Calculated properties

Crystal  Case  Functional  Remark  Result
amorphous SiO2 with 4.1 F per nm²  etch step (*O)SiF3 + FNO(g) → *ONO + SiF4(g) (FNO breaking the last Si-O back bond; once the site has reacted with 1 HF), at the Si that starts bonded to F at 1.56, F at 1.57, F at 1.57 and O at 1.61 Å, whose 1.61 Å bond breaks, 1.45 nm² cell  HSE06-D3(BJ)//r2SCAN+rVV10  r2SCAN+rVV10 missed its lab check on barriers; a lower path may exist; one patch of a glass that a learned potential made; one site of one small amorphous model; the surface is metastable, as it has a lower form  activation barrier (from the adsorbed state) 0.53 eV; transition-state energy (relative to the separated reactants) 0.39 eV; reverse barrier (from the adsorbed products) 0.64 eV
Si(100) 2×1 with both atoms of every dimer bearing one H  etch step (*Si)2(*SiH)SiH + H2O(g) + H2O(g) → (*Si)(*SiH)SiH(OH) + *SiH + H2O(g) (H2O breaking the Si-Si back bond, with a second H2O as the proton's relay), 1.18 nm² supercell  rev-vdW-DF2//r2SCAN+rVV10  r2SCAN+rVV10 missed its lab check on barriers  activation barrier (from the adsorbed state) 1.54 eV; transition-state energy (relative to the separated reactants) 0.99 eV; reverse barrier (from the adsorbed products) 1.34 eV; overall barrier (largest rise from any state to a later one, desorption included) 1.54 eV